Calculated properties

Compound  Case  Method  Remark  Activation barrier from the separately adsorbed reactants [eV]
the reaction Mo(C6H6)2* + O* → Mo(C6H6)* + cyclo[CH(O)CHCHCHCHCH]* on Mo(110) precovered with 9.1 O per nm²  1.75 nm² cell  optB88-vdW//rev-vdW-DF2  the same calculation in rev-vdW-DF2 missed its lab check on clean surfaces' barriers; the barrier may be far too high, as the path may not begin at the reactant's lowest pose; a lower path, on which other bonds change too, may exist; DFT didn't follow the whole path  1.52